{"formula": "InLaTe₂", "sg": "R-3m", "xc": "HSE", "volume per atom [Å³/atom]": 37.5}
{"formula": "Ba₂ClCuO₂", "sg": "P6₃mc", "xc": "HSE", "calculated minimum direct band gap [eV]": 4.00}